{"compound": "Sc-Pd-Ga compound ScPdGa", "system": "(001) slab, approx. thickness 8 Å, In instead of the outermost Ga", "method": "DFT-LDA", "work function [eV]": 4.65}
{"compound": "hafnium germanide HfGe", "space_group": "Fm-3m", "system": "(001) surface plane, 5.4 Å slab", "method": "WC", "remark": "doubtful", "work function [eV]": 4.50}
{"compound": "SrAu2Ga", "space_group": "P63/mmc", "system": "(11-20) surface, 11.3 Å film", "method": "DFT (PBEsol)", "work function [eV]": 3.70}
{"compound": "Y2ScRh3", "system": "(010) film, about 14 Å thick ({110} on the underlying cubic axes), with Pt for the outermost Rh", "method": "optB88-vdW", "work function [eV]": 3.58}
{"compound": "Nb-Ni compound NbNi3", "space_group": "P6_3/mmc", "system": "(0001) surface plane, 8.5 Å slab", "method": "MS-PBEl", "work function [eV]": 4.75}
{"compound": "titanium niobium molybdenum carbide Ti2NbMoC4", "space_group": "R-3m", "system": "(11-20) surface plane, 6.1 Å slab", "method": "DFT (r2SCAN)", "work function [eV]": 3.92}
{"compound": "MgYAl", "space_group": "P-62m", "system": "(10-10) surface, 6.3 Å film", "method": "DFT (PBEsol)", "work function [eV]": 3.07}
{"compound": "Mg-Ga compound Mg2Ga", "space_group": "P6_3/mmc", "system": "(0001) surface plane, 14.4 Å slab", "method": "DFT (PBEsol)", "work function [eV]": 3.82}
{"compound": "Ag9Cu", "space_group": "P4/m", "system": "(110) surface, 9.0 Å film", "method": "HISS", "work function [eV]": 4.10}
{"compound": "Zr-Pt-Ga compound Zr4PtGa", "space_group": "I422", "system": "(100) surface plane, 13.3 Å slab", "method": "DFT (r2SCAN)", "work function [eV]": 3.20}
{"compound": "Mg4Au3In", "space_group": "R-3m", "system": "(10-10) surface, 4.1 Å film", "method": "DFT (r2SCAN)", "work function [eV]": 3.59}
{"compound": "barium zinc germanide Ba3Zn2Ge4", "system": "(110) slab, approximately 8 Å thick, indexed in the ordered unit cell, with Cd on the outermost Zn sites", "method": "DFT (PBEsol)", "work function [eV]": 3.00}